Within TASK, C_O near the a-Al2O3/a-InGaZn4O7 interface (6.6 Å into the amorphous InGaZn4O7 from interface 1) (remark: one site in one model; one charge is only metastable; the glass itself may hold the carrier; includes a wider rearrangement of the stack; the same calculation in HSE06 missed its lab check) is found to have a thermodynamic charge-state transition energy (+2/+1) measured from the valence band top of amorphous InGaZn4O7 of 2.39 eV.
Within hybrid DFT (HSE06), near-interfacial O_i defect in an a-HfO2/a-InGaZn4O7 stack (1.0 Å into the amorphous InGaZn4O7 from interface 2, bonded to 2 O at charge +2, bonded to 2 Hf + 1 Zn at charge -2) (remark: one site in one model; the defect moves or rebonds away from this site; this method missed its lab check) is found to have a thermodynamic charge-state transition energy (+2/0) measured from the valence band top of amorphous InGaZn4O7 of 1.05 eV, a (+2/0) charge transition level below the CBM of amorphous InGaZn4O7 of 1.42 eV, a thermodynamic charge-state transition energy (+2/0) measured from the valence band top of amorphous HfO2 of 1.07 eV and a (+2/0) charge transition level below the CBM of amorphous HfO2 of 4.48 eV.